First-principles data

Within WC, Na4Lu4SeS7 (space group R3m) (remark: doubtful: it includes the strain energy of another functional's geometry) is found to have an energy of mixing from NaLuSe2 and NaLuS2 in the R-3m structure of 3.760 meV/atom.